Q: What does r2SCAN+rVV10 give for magnesium cluster (n = 5) on a bare monoclinic-phase HfO2(-111) substrate (before reaction with the surface) (remark: this method missed its lab check)?
A: The E(heaped or upright) − E(flat-lying) is 0.04 eV.

Q: What does rev-vdW-DF2 give for Mg_3 on Si(100)-(2×1) fully terminated by H at one H per dimer atom (before reaction with the surface) (remark: the same calculation in r2SCAN+rVV10 missed its lab check)?
A: The E(heaped or upright) − E(flat-lying) is -0.05 eV.

Q: What does HSE06+D3(BJ)//r2SCAN+rVV10 give for Sn4 on S-deficient monolayer MoS2 (freestanding, one S vacancy per 16 top S sites) (before reaction with the surface) (remark: the same calculation in r2SCAN+rVV10 missed its lab check; the flat form isn't level)?
A: The E(heaped or upright) − E(flat-lying) is 0.33 eV.

Q: What does rev-vdW-DF2 give for a cluster of 4 Pd atoms on α-cristobalite SiO2(101) terminated by 2.4 OSi(CH3)3 and 2.4 OH groups per square nanometer (before reaction with the surface) (remark: the same calculation in r2SCAN+rVV10 missed its lab check; may include a change of the surface itself; an atom lies within the surface; the flat form isn't level)?
A: The E(heaped or upright) − E(flat-lying) is -0.38 eV.